Computed values

Formula & Space group & Case & Method & Remark & ⁶⁷Zn quadrupolar coupling constant C$_Q$ [MHz] & Local spin population from Voronoi analysis [electrons] \\
\hline
InGaZnO$_4$ & P2/m, No. 10 & gallium-vacancy pair ($\mathrm{Ga_{Zn}}$–$\mathrm{Vac_{Zn}}$), Ga and Zn ordered in rows, charge 0, spin 1/2, about Cs symmetry, nucleus: Zn with 4 O at 1.96 to 2.02 Å, 4.38 Å from the atom with the most spin & DD-PBE0 on HSE06 geometries & this charge is never the stable one & 6.20 & 0.002 \\
ZnO & - & nitrogen-vacancy pair ($\mathrm{N_{O}}$–$\mathrm{Vac_{Zn}}$), charge -2, spin 1/2, about Cs symmetry, nucleus: Zn with 1 N at 1.91 Å and 3 O at 1.96 to 2.03 Å, 1.91 Å from the atom with the most spin & PBEsol on HSE06 geometries & - & -20.9 & 0.025 \\
Si & - & zinc-vacancy pair ($\mathrm{Zn_{Si}}$–$\mathrm{Vac_{Si}}$), charge -2, spin 1, about C3v symmetry, nucleus: Zn with 3 Si at 2.38 Å, part of the defect, 3.58 Å from the atom with the most spin & r2SCAN on HSE06 geometries & - & 52.8 & 0.013 \\